Calculated properties

Task: estimate the HSE06 result for CaSO4·2H2O (C2/c).
Answer: calculated Eg (direct) 7.57 eV and calculated electronic band gap Eg with SOC included 7.57 eV

Q: What does HSE06 give for monoclinic TbErCl₆ (C2, monoclinic) (remark: 4f levels left out)?
A: The calculated Eg (direct) is 6.09 eV.